Computed values

monoclinic HfO2 (P21/c), Lu on Hf's site next to Nb on Hf's site, charge -1, spin 1/2, about C1 symmetry, nucleus: O with 1 Nb at 2.02 Å and 2 Hf at 2.07 to 2.12 Å, 2.02 Å from the atom with the most spin
functional: HSE
smallest-magnitude principal value of the ¹⁷O hyperfine tensor: -3.75 MHz
¹⁷O HFC principal value Aii (second largest in magnitude): 6.23 MHz
¹⁷O A-tensor eigenvalue of largest magnitude: 8.60 MHz
core-polarisation term of the isotropic ¹⁷O HFCC: 0.89 MHz

monoclinic ZrO2, substitutional Ag on the Zr site, charge +2, spin 1/2, about C1 symmetry, nucleus: O with 1 Ag at 2.10 Å and 3 Zr at 2.24 to 2.57 Å, 2.57 Å from the atom with the most spin
functional: HSE
remark: a lower, rearranged state exists
smallest-magnitude principal value of the ¹⁷O hyperfine tensor: -0.74 MHz
¹⁷O HFC principal value Aii (second largest in magnitude): -6.58 MHz
¹⁷O A-tensor eigenvalue of largest magnitude: -35.2 MHz
core-polarisation term of the isotropic ¹⁷O HFCC: 11.2 MHz

corundum (Al2O3), substitutional Ru on the Al site, charge -2, spin 1/2, about C1 symmetry, nucleus: O with 3 Al at 1.77 to 1.90 Å and 1 Ru at 2.10 Å, 2.1 Å from the atom with the most spin
functional: HSE
remark: this charge is never the stable one
smallest-magnitude principal value of the ¹⁷O hyperfine tensor: -2.87 MHz
¹⁷O HFC principal value Aii (second largest in magnitude): -3.31 MHz
¹⁷O A-tensor eigenvalue of largest magnitude: -6.76 MHz
core-polarisation term of the isotropic ¹⁷O HFCC: 0.06 MHz